First-principles data

[LDA] Ge2InSbTe5 in P3m1, trigonal: density of states within about 0.4 eV of the Fermi level = 0.330 states/eV per atom
[rev-vdW-DF2] WMoSi4 in Cmme, (110) surface, 7.9 Å film: density of states within about 0.2 eV of the Fermi level = 0.431 states/eV per atom
[r2SCAN] β-Ge3N4 in P63/m, neutral O interstitial, 28-atom cell, Ge-rich (remark: doubtful: it includes the strain energy of another functional's geometry): defect formation energy = 1.22 eV
[LDA] TiAsCl, neutral Ti on the Cl site (TiCl) in a sheet, 36-atom simulation cell (remark: doubtful): work function = 4.28 eV